HISS gives B on Si's site in β-Si3N4 [P63/m] (net spin 1 μB at charge 0 and 0 μB at charge -1) (remark: such values missed their lab check) a photoluminescence linewidth at 0 K for recombination of a conduction-band electron with the defect in charge state 0 of 0.72 eV.

HISS predicts that the Nb_Hf defect in monoclinic HfO₂ [P2₁/c, #14] (net spin moment: 1 μB for charge 0, 2 μB for charge -1) (remark: the host also self-traps holes; such values missed their lab check) has a PL FWHM (0 K, hole capture, initial charge -1) of 0.58 eV.

DFT-HSE06 gives the Moᵢ defect in 4H-SiC (net spin moment: 1 μB for charge +1, 0 μB for charge 0) (remark: such values missed their lab check) a photoluminescence linewidth at 0 K for recombination of a conduction-band electron with the defect in charge state +1 of 0.34 eV and a PL FWHM (0 K, hole capture, initial charge 0) of 0.38 eV.

DFT-HSE06 gives the B_Ga–Va_Ga complex in wurtzite GaN (spin state with total moment 3 μB for defect charge 0 and 2 μB for defect charge -1, metastable form of the defect at charge -1) (remark: the spin is unsure; such values missed their lab check) a photoluminescence linewidth at 0 K for recombination of a conduction-band electron with the defect in charge state 0 of 0.30 eV and a PL FWHM (0 K, hole capture, initial charge -1) of 0.34 eV.

DFT-r2SCAN gives the Hᵢ–Oᵢ complex in Si-I (net spin moment: 0 μB for charge +1, 1 μB for charge 0) (remark: one charge is never the lowest (negative U); such values missed their lab check) a photoluminescence linewidth at 0 K for recombination of a conduction-band electron with the defect in charge state +1 of 0.07 eV and a PL FWHM (0 K, hole capture, initial charge 0) of 0.10 eV.